{"compound": "CrPCl", "system": "sheet, two layers, turned 180°, P over Cr", "method": "LDA", "remark": "doubtful", "work function [eV]": 6.30}
{"compound": "LaLu₂AlO₆", "space_group": "R3", "method": "r2SCAN", "ΔHf [eV atom⁻¹]": -3.57}
{"compound": "TaNbCS", "space_group": "Imm2", "method": "LDA", "electronic DOS in a window of about ±0.4 eV centered on the Fermi energy [states/eV per atom]": 0.211}
{"compound": "As2SSeI2", "space_group": "Pmn21", "method": "PBE+D3(BJ)", "electron band mass [m_e]": 0.23}